DFT results

compound, system, theory, remark, "layer-9-to-top-layer segregation energy, negative values favour segregation [eV]", "segregation energy to the 3rd atomic layer from the 9th, under a dimer row (negative = energetically favored) [eV]"
unterminated diamond(001) surface in its 2×1 reconstruction, "neutral Si atom on C's site, A = 1.01 nm² per surface cell", RPBE//r²SCAN+rVV10, r2SCAN+rVV10 missed its lab check; includes a rearrangement of the surface; its electronic state is in doubt, -3.45, -1.46